{"compound": "(100) Fe8Ni surface", "space_group": "I4/mmm, No. 139", "system": "8.4 Å film", "method": "GGA-PBEsol", "surface energy per unit area [J/m^2]": 3.02}
{"compound": "Bi2PbSnO6", "space_group": "R3", "method": "vdW-DF", "conduction-band effective mass [m0]": 0.94}